When the (110) surface of LaB6 [Pm-3m] (5.9 Å film) is calculated with PET-MAD-S 1.6 (machine-learned potential), the surface energy σ is 2.80 J/m2.